Q: What does HSE06 on r2SCAN geometries give for an O atom (bonded to 1 In and 2 Ga at 1.85 to 2.09 Å) in low-density a-InGaZnO₄ model with ρ = 5.24 g·cm⁻³ (no defects, quench #5) (remark: such values missed their lab check; a learned potential made the glass)?
A: The electric quadrupole coupling constant C_Q of the O-17 nucleus is 5.68 MHz.